With DFT-r2SCAN, we obtain for KBa (P-3m1) a cohesive energy of 1.39 eV/atom.
Calculations on Ba3CrN3 (P63/m) with r²SCAN+rVV10 yield a cohesive energy of 4.54 eV/atom.
Calculations on Li3MgNpO6 (C2) with DFT-r2SCAN yield a cohesive energy of 5.08 eV/atom.
With DFT-r2SCAN, we obtain for potassium cyanate (KOCN) (Amm2) a cohesive energy of 5.04 eV/atom.
Calculations on Ir2ZrIn (Fm-3m) with DFT-r2SCAN yield a cohesive energy of 6.23 eV/atom.
Calculations on Li2Zn2Ga3P5 (I-4m2) with r²SCAN+rVV10 yield a cohesive energy of 3.33 eV/atom.
With r²SCAN+rVV10, we obtain for LiGe2P2 (R-3m) a cohesive energy of 3.61 eV/atom and a states at Fermi level of 0.211 per eV per atom.
Calculations on Ga2SnSiS6 (P1) with r²SCAN+rVV10 yield a cohesive energy of 4.01 eV/atom.
With DFT-r2SCAN, we obtain for NaMgCoH6 (F-43m) a cohesive energy of 2.47 eV/atom.
Calculations on LiReIr4Zn2 (P-6m2) (spin-restricted) with DFT-r2SCAN yield a cohesive energy of 5.28 eV/atom and a states at Fermi level of 0.606 per eV per atom.
Calculations on KBCN (Ima2) with r²SCAN+rVV10 yield a cohesive energy of 5.06 eV/atom.